Simulation summary

Formula  Space group  Theory  Remark  Result
CrPd2PtNi4 intermetallic  P4/mmm, No. 123  DFT-PBEsol  not the ground state  bulk elastic modulus 216 GPa
Al5Sb3Se3  Pmm2, No. 25  HLE17  -  hole effective mass (harmonic mean over directions) 0.327 m_e
Ta2Li2Se3S  P3m1, No. 156  DFT (r2SCAN)  -  C13 37.10 GPa; C33 122.1 GPa; C44 45.38 GPa; VRH Poisson's ratio 0.218; longitudinal wave velocity of the polycrystalline aggregate 4.470 km s⁻¹; speed of sound (shear waves, polycrystal) 2.685 km s⁻¹
silver cadmium tin telluride (Ag2CdSnTe4)  I-42m, No. 121  DFT-PBEsol  without LO-TO splitting  highest Γ-point phonon frequency 180 cm⁻¹